{"compound": "2H-MoS2", "space_group": "P63/mmc", "system": "B on Mo's site", "method": "r2SCAN+rVV10", "remark": "the spin is unsure", "number of unpaired electrons (q = 0)": 1, "number of unpaired electrons (q = -2)": 1, "on-site magnetic moment of B in the 0 charge state, integrated over the PAW sphere [Bohr magnetons]": 0.00, "on-site magnetic moment of B in the -2 charge state, integrated over the PAW sphere [Bohr magnetons]": 0.01}
{"compound": "h-BN", "space_group": "P63/mmc", "system": "interstitial Ni", "method": "r2SCAN+rVV10", "remark": "a lower state may be missing", "number of unpaired electrons (q = +2)": 2, "number of unpaired electrons (q = +1)": 1, "number of unpaired electrons (q = 0)": 0.0, "number of unpaired electrons (q = -2)": 0.0, "on-site magnetic moment of Ni in the +2 charge state, integrated over the PAW sphere [Bohr magnetons]": 1.43, "on-site magnetic moment of Ni in the +1 charge state, integrated over the PAW sphere [Bohr magnetons]": 0.88}